## MnCo2CuN (space group P4/mmm)
PET-OMat-S (machine-learned potential) results
Hill shear modulus: 89.19 GPa
E_VRH: 219.2 GPa
stiffness matrix element C11: 316.6 GPa
stiffness matrix element C12: 84.27 GPa
stiffness matrix element C13: 40.53 GPa
stiffness matrix element C33: 262.0 GPa

## tetragonal Cu₂RhTi (space group I4/mmm)
MACE-MPA-0 (machine-learned potential) results
V/N: 13 A^3/atom

## Ba2PtSe (space group P4/mmm)
PBEsol results
remark: without LO-TO splitting
ω_max(Γ): 134 cm-1

## rhombohedral Al₄CdSb₄S (space group R3m)
WC results
formation enthalpy: -0.3 eV per atom

## tetragonal Ir₂Nb (space group I4/mmm)
rMS-RPBEl results
formation enthalpy: -0.2 eV per atom

## monoclinic Pb₂CuAs₃ (space group Cc), (010) biaxial strain, ε = +1.5%
PBEsol results
lowest zone-center optical phonon frequency (negative if imaginary): 34.34 cm-1

## monoclinic GaAlLa₂ (space group Pm)
r2SCAN results
mean density of states in a window of roughly ±0.4 eV centred on EF: 0.938 states/eV per atom
highest phonon frequency at q = 0 for the cell used in the calculation: 271.0 cm-1
formation energy referenced to the Cmcm phases of LaGa and LaAl: -5.752 meV per atom

## tetragonal GaAgCd₂Te₄ (space group I4̄2m), at the lattice parameters of Mg₂AgGaTe₄
HSE06 results
calculated minimum direct energy gap: 1.415 eV

## Ga4SnSb2Te (space group I-42m), at 8 GPa
HSE06 results
V/N: 26 A^3/atom

## D019 Rh₃Mo
r2SCAN results
cell parameter a: 5.461 Å
lattice parameter c: 4.336 Å
mass per unit volume: 12.00 g cm⁻³
nearest-neighbor distance averaged over all atoms: 2.680 Å
expt.: a = 5.456, c = 4.35 Å (ε, MgCd3 type)

## orthorhombic TaZr₃C₄ (space group Cmmm)
r2SCAN+SOC results
V/N: 12 A^3/atom

## Y2O2Te (space group I4/mmm), +1.6% biaxial strain in the (110) plane, other dimensions held
B3PW91 results
calculated minimum direct energy gap: 3.442 eV

## isoferroplatinum (Pt₃Fe)
PBEsol+DMFT results
remark: not the ground state
maximum dynamically screened moment of a d shell in the paramagnetic state: 2.922 Bohr magnetons
largest instantaneous d-shell moment m_inst: 3.058 Bohr magnetons

## Zr3TiS8 (space group R-3m)
vdW-DF2 results
formation energy referenced to the Fd3̄m phases of TiS₂ and ZrS₂: 8.923 meV per atom

## orthorhombic Ni₂Nb (space group Immm)
PBEsol results
formation enthalpy: -0.3 eV per atom

## orthorhombic AlGaBP₃ (space group C222₁), at the lattice parameters of GaAlBAs₃
PBEsol results
calculated minimum direct energy gap: 1.314 eV